Computed values

Q: What does PBE+D3(BJ) give for W4Se7Te in P3m1 (-4.5% biaxial strain in the (0001) plane)?
A: The strain perpendicular to the (0001) plane is 1.856 %.

Q: What does r²SCAN give for Hf3ZrC2N2 in I4/mmm, tetragonal (-2.25% biaxial strain in the (001) plane)?
A: The cell length a is 4.490 Å, the c lattice constant is 9.266 Å, the ρ_calc is 12.07 g cm⁻³, the mean nearest-neighbour distance is 2.245 Å, the shortest bond length from C to its first coordination sphere is 2.245 Å and the d_max from C to its first coordination shell is 2.344 Å.

Q: What does SCAN give for antiperovskite ZnCo3C (on the lattice of MgCo3C)?
A: The net spin moment is 0.9 Bohr magnetons per atom.

Q: What does DFT-LDA give for titania (TiO2) in P6222, hexagonal (remark: without LO-TO splitting)?
A: The maximum zone-center phonon frequency (no LO-TO splitting) is 1010 cm⁻¹.
Experiment gives TiO2 (rutile, P42/mnm) a highest zone-centre phonon of 826 cm⁻¹ (Raman-active B2g mode).

Task: estimate the DFT-LDA result for GeSiN2O in P21, monoclinic (-1% biaxial strain in the (100) plane).
Answer: atomic volume 12 Å³ per atom

Q: What does GGA-PBEsol give for zinc-blende aluminium phosphide (+3% uniaxial strain along [001], other dimensions held)?
A: The mean nearest-neighbour distance is 2.391 Å, the shortest bond length from P to its first coordination sphere is 2.391 Å and the d_max from P to its first coordination shell is 2.391 Å.

Task: estimate the GGA-PBE result for Sr2HfTiO6 in Fm-3m, cubic (+2.4% biaxial strain in the (001) plane, other dimensions held) (remark: doubtful).
Answer: orientationally averaged effective hole mass (harmonic average) 1.310 m₀ and elastic strain energy 17.30 meV per atom

Q: What does GGA-PBEsol give for NbV3O8 in Cmmm, orthorhombic (+1.12% shear strain between [001] and [010])?
A: The DOS near E_F (about ±0.4 eV) is 0.445 states/eV per atom, the spin polarisation in the vicinity of the Fermi level is 80.88 %, the largest local magnetic moment (spin contribution) is 1.024 Bohr magnetons, the elastic strain energy is 0.508 meV per atom and the τ_shear is 1.427 GPa.